Calculated properties

[HSE] CaSnP₂O₈ (#12): computed VBM–CBM gap = 5.51 eV
[HSE] HgGeS (P3m1): computed VBM–CBM gap = 1.25 eV
[HSE03] SrAu₂SnS₄(010) surface (#23), 19.0 Å film: computed VBM–CBM gap = 1.86 eV
[HISS+SOC] barium hexafluorotitanate (#166): computed VBM–CBM gap = 7.83 eV
[GAM] RbTiSe₂(001) surface (#15), 5.5 Å film: computed VBM–CBM gap = 0.00 eV
[HSE] MoGeO₂(112̄0) surface (#166), 8.4 Å film: computed VBM–CBM gap = 0.00 eV
[HSE06+D3] ZrTeS4 (P2/m), sheet, 1 layer: computed VBM–CBM gap = 1.83 eV
[r2SCAN+D3(BJ)] HfSn₃S₈ (#8): computed VBM–CBM gap = 1.49 eV
[HSE] TiIn(110) surface (#51), 10.2 Å film: computed VBM–CBM gap = 0.00 eV
[HSE] KTlCdSnTe₄ (#23): computed VBM–CBM gap = 1.77 eV
[HSE] YScO₄(010) surface (#8), 8.9 Å film: computed VBM–CBM gap = 3.91 eV
[HSE] mercury selenide(100) surface (#31), 15.8 Å film: computed VBM–CBM gap = 0.94 eV; vs expt.: bulk HgSe (F-43m): band gap 0.0 eV (zero-gap material)